First-principles data

reaction HfCp2(NH)Cl* → HfCp2Cl* + NH* on Hf/N-terminated HfN(100) by harmonic transition-state theory on optB88-vdW//rev-vdW-DF2 (remark: the same calculation in rev-vdW-DF2 missed its lab check on barriers; a lower path, on which other bonds change too, may exist; the barrier may be too low, as DFT didn't follow the whole path; the barrier may be far too high, as the path may not begin at the reactant's lowest pose) → log10(kf/s⁻¹) at 200 °C -9.1, log10(kf/s⁻¹) at 300 °C -5.3, log10(kf/s⁻¹) at 400 °C -2.6, lg(k_rev/s⁻¹) at 300 °C, site-normalised, unit coverages 2.5
t-phase (P42/nmc) Hf0.5Zr0.5O2(100) capacitor with shorted top and bottom Ir(110) electrodes, 8 cation planes thick, ordered alloy, clamped to the polar phase's lattice, pseudocubic indices, fourfold axis in the plane along the polar phase's long axis, fcc Ir strained to fit the film, abrupt single-domain model by r²SCAN+rVV10 (remark: not checked against measurements) → electrode ε2 (lower principal value, matched to film, tensile +) -3.6 %, maximum principal strain of the electrode matched to the film (tensile positive) -1.8 %
A-lanthanum sesquioxide, vacancy–F defect pair (V_{O}–F_{O}), charge -2, spin 3/2, on the O site with 6 La at a mean 2.73 Å and the O site with 4 La at a mean 2.39 Å, about Cs symmetry, nucleus: F with 6 La at 2.64 to 2.96 Å and 1 O at 2.97 Å, part of the defect, 2.91 Å from the atom with the most spin by r²SCAN on HSE06 geometries (remark: the ground state is unsure; in a test radical the isotropic part was over 25% off the all-electron value) → isotropic ¹⁹F hyperfine coupling constant 25.8 MHz, anisotropic ¹⁹F hyperfine constant b (A∥ = a + 2b) 3.86 MHz
SnO2 with an amorphous structure, reaction Sn-O + NH3 → Sn-NH2 + H-O of one molecule with one Sn-O bond, one site picked for a low-lying product, d(Sn–O) = 2.04 Å, ∠Sn–O–Sn = 141°, attacked Sn bound to 6 O, leaving O to 2 Sn by PBE0-D3(BJ) on r²SCAN+rVV10 geometries (remark: not checked against measurements; a learned potential made the glass; other bonds change too; the search is unsure in glasses with a metal) → energy of the pre-reaction complex relative to the gas-phase molecule and the bare glass 0.08 eV
amorphous oxide with a metal composition of In:Ga:Zn = 1:2:1, O atom (bonded to 1 In, 1 Ga and 1 Zn; 3.37 Å from the defect) at interstitial H (charge -1; as a hydroxyl; nearest metals Ga at 2.2 Å, Zn at 2.4 Å, Zn at 2.5 Å, Ga at 2.5 Å and Zn at 2.6 Å) by r2SCAN (remark: not checked against measurements; a learned potential made the glass; metals trap two of the electrons, and in HSE06 such forms are almost never as stable as charge +1; includes a lasting rearrangement of the glass; without the cell's charged background, about 0.2 eV higher per unit of positive charge; with the core hole its sign may differ) → O 1s binding energy shift in the initial-state approximation, relative to the O mean in the pristine film -0.71 eV, initial-state contribution to the O 1s binding energy shift, referenced to the same atom with no defect present -0.02 eV
bare W(110), surface W atom (bonded to 10 W, and to Cl and W of the adsorbate; 0.1 Å above the adsorbate-free surface's top heavy atom) beside reacted WOCl4 (split into ClOW (on W) and 3 × Cl (on W)), coverage 0.88 per nm² by r²SCAN ΔSCF on r²SCAN+rVV10 geometries (remark: its lab check passed, but had no case like this; other products may be lower) → EB(W 4f7/2) (EF = 0, calibrated to one experimental line) 31.42 eV, tungsten 4f7/2 core-electron binding energy shift (ΔCEBE) from the same level in the substrate 0.03 eV, initial-state contribution to the W 4f7/2 core-level shift relative to the substrate peak 0.17 eV, final-state term of ΔEB(W 4f7/2) relative to the substrate peak -0.14 eV
breakdown of surface-bound AlH(CH3)2 to adsorbed AlH(CH3) and CH3 fragments on Al-terminated θ-CuAl2(001) precovered with 6.8 × 10¹⁴ I atoms/cm², lateral cell area: 1.46 nm² by rev-vdW-DF2 (remark: this method missed its lab check on clean surfaces' barriers; the surface itself rearranges; an adsorbed state may be short-lived) → activation barrier relative to the adsorbed reactant 0.96 eV
reaction Co(iPr-amd)2(g) + 12 Zn(C2H5)2(g) → Co(s) + 12 Zn(g) + 30 C2H4(g) + 4 HCN(g) + 15 H2(g), iPr-amd: N,N'-diisopropylacetamidinate by ωB97M(2) with measured sublimation enthalpies (remark: the same calculation in ωB97M-V missed its lab check) → 298 K reaction enthalpy 36.06 eV
amorphous SiOCN containing 11 atomic percent hydrogen (modeled as Si40O40N18C10H14), reaction Si-C + H2S → Si-SH + H-C of one molecule with one Si-C bond, 1.98 Å bond (chosen for low TS and low product), Si attacked with 2 O, 1 N and 1 C neighbours, leaving C with 2 H and 2 Si neighbours at 97°, 109° and 140° to the bond by r²SCAN on r²SCAN+rVV10 geometries (remark: barely checked against measurements; the glass is a bond-switching model; probably about 0.2 eV too low, to judge by coupled cluster on molecules) → activation barrier ΔE‡ referenced to the molecule's most stable precursor state at the bond 1.05 eV
low-cristobalite SiO2(101) (single-silanol coverage: 4.9 nm⁻²), band of the Zr-O stretch of O bonded to Hf and Zr (mixed with the Hf-O stretch of O bonded to Hf and Zr; one mode per cell) at the reacting site after the step Hf-O-H* + ZrCl4 → Hf-O-ZrCl3* + HCl (earlier: HfCl4 binds at O-H and loses Cl as HCl, then H2O replaces the grafted group's Cl with OH, releasing HCl (three times)), A_cell = 1.6 nm² by PBEsol (remark: not checked against measurements; the product may have lower forms; less sure, as it couples to atoms that were held) → IR intensity per cell with the field normal to the surface 14 km/mol
zinc monoxide (ZnO), Sb replacing Zn (Sb_{Zn}), total magnetization (μB): 1 for q = +2, 0 for q = +1 by HISS (remark: one charge is never the lowest (negative U); such barriers missed their lab check, and real ones can be far lower) → classical electron trapping barrier from configuration-coordinate potential energy curves, defect charge +2 before capture 0.19 eV, Marcus barrier for electron capture in charge state +2 0.07 eV, classical hole trapping barrier from configuration-coordinate potential energy curves, defect charge +1 before capture 0.24 eV, Marcus barrier for valence-band hole capture by the +1 charge state 0.22 eV
Ga-Zn-O in the amorphous phase (Ga:Zn at. ratio 1:2), O atom (bonded to 2 Ga and 1 Zn; 3.85 Å from the defect) at interstitial H (charge -1; as H on metal; nearest metals Zn at 1.6 Å, Zn at 1.7 Å, Zn at 2.0 Å, Zn at 2.7 Å and Zn at 3.4 Å) by r2SCAN (remark: such values missed their lab check; a learned potential made the glass; usually not the lowest form at this charge) → ¹⁷O QCC (C_Q) 5.77 MHz, electric field gradient asymmetry parameter 0.47